r²SCAN predicts that the (011̄) facet of triclinic Bi₈In₃IrTa₃SbO₂₈ in P1, #1 (remark: may be polar) has an E_surf of 0.92 J m-2.

r²SCAN gives the (201̄) facet of monoclinic Pd₇Te₃ in C2/m, #12 (remark: perhaps lowered by a distortion) an E_surf of 0.45 J m-2.

r²SCAN predicts that the (401̄) facet of monoclinic ordered Ga₀.₅Al₁.₅O₃ in Cm, #8 has an E_surf of 1.38 J m-2.

r²SCAN gives the (101̄) facet of monoclinic ZrTa₃N₆ in P2₁/m, #11 an E_surf of 1.49 J m-2.

r²SCAN predicts that the (111) facet of orthorhombic TiTa₃Si₂ in Cmmm, #65 has an E_surf of 2.62 J m-2.

r2SCAN+rVV10 gives the (100) facet of tetragonal Mg₄Zn₂As₂Te₃ in I4̄m2, #119 an E_surf of 0.56 J m-2.

r²SCAN predicts that the (110) facet of tetragonal ZrPt₈Si₄ in I4/mmm, #139 (remark: perhaps lowered by a distortion) has an E_surf of 0.95 J m-2.

r²SCAN predicts that the (001) surface of MoNiPd in Pmmn (no spin) has an E_surf of 2.33 J m-2.

r²SCAN predicts that the (111) facet of orthorhombic PbCd₅O₄(BO₃)₂ in Pnma, #62 has an E_surf of 0.99 J m-2.

r²SCAN predicts that the (111) surface of Sc2Rh3Ga9 in C2/c has an E_surf of 1.55 J m-2.

r2SCAN+rVV10 gives the (101̄0) facet of hexagonal Sc₄SiN₃ in P6₃/mmc, #194 an E_surf of 1.72 J m-2.

r²SCAN predicts that the (001) facet of monoclinic PdHfTi₂S₆ in Cm, #8 (remark: may be polar) has an E_surf of 0.20 J m-2.

r2SCAN+rVV10 predicts that the (131̄) facet of monoclinic Pt₃Ag₂Au₄ in C2/m, #12 has an E_surf of 1.46 J m-2.

r²SCAN gives the (230) facet of monoclinic ZnBeSi₂N₄ in Pc, #7 (remark: may be polar) an E_surf of 2.51 J m-2.

r²SCAN gives the (120) facet of tetragonal Li₂Ag₈Pb₅Mg₅S₂₀ in I4̄, #82 an E_surf of 0.35 J m-2.

r²SCAN predicts that the (021) facet of orthorhombic Sr₂Ca(SO₄)F₄ in Pmma, #51 has an E_surf of 0.43 J m-2.

LDA predicts that the (11-20) surface of Zr3N in P6322 has an E_surf of 2.26 J m-2.

r²SCAN gives the (0001) facet of hexagonal WRe₂Pt₂C₂ in P6₃/mmc, #194 an E_surf of 1.76 J m-2.

r²SCAN gives the (101̄0) facet of hexagonal CrRu₃ in P6₃/mmc, #194 an E_surf of 2.69 J m-2.

r²SCAN predicts that the (20-23) surface of CoV3N4 in P63/mmc has an E_surf of 2.72 J m-2.

r²SCAN predicts that the (110) facet of cubic Be₂₇S₂₆ in F4̄3m, #216 has an E_surf of 0.68 J m-2.

r²SCAN gives the (103) surface of NaBe2BO4 in I-42m (remark: may be polar) an E_surf of 0.59 J m-2.

r²SCAN predicts that the (110) facet of tetragonal IrCuGa₂ in P4/mmm, #123 has an E_surf of 0.69 J m-2.

r²SCAN gives the (010) facet of monoclinic CdSc₄Hf(AsO₄)₆ in Cm, #8 an E_surf of 0.66 J m-2.

r²SCAN gives the (111) facet of orthorhombic UNiSi₂ in Cmcm, #63 an E_surf of 1.74 J m-2.

r2SCAN+rVV10 gives the (202̄1) facet of hexagonal VMnP in P6̄2m, #189 an E_surf of 2.09 J m-2.

r²SCAN gives the (010) surface of CuVS3 in C2221 an E_surf of 0.05 J m-2.

r2SCAN+rVV10 gives the (10-2) surface of Ge2WO2F6 in Pc an E_surf of 0.14 J m-2.

r²SCAN gives the (010) facet of monoclinic Sr₄Zr₄O₁₁ in Pm, #6 an E_surf of 1.00 J m-2.

r²SCAN predicts that the (11-23) surface of TiTa2W3Re4 in R-3m has an E_surf of 3.72 J m-2.

r²SCAN gives the (0001) facet of trigonal Sc₂WOs₃ in P3̄m1, #164 an E_surf of 2.52 J m-2.

r²SCAN predicts that the (01-13) surface of HfSeS in P-3m1 has an E_surf of 0.48 J m-2.